monoclinic Sn₃Ge₃N₈ in C2, monoclinic, Al(Ge) defect (site 1 of 2), 1-in-6 replacement | r²SCAN | calculated max. energy gap near E_F: 0.854 eV | calculated occupied-unoccupied gap: 0.000 eV